PET-OMAD-S (machine-learned potential) predicts that NaCuInGaTe4 [I-4] (remark: without LO-TO splitting) has an ω_max(Γ) of 199 cm^-1.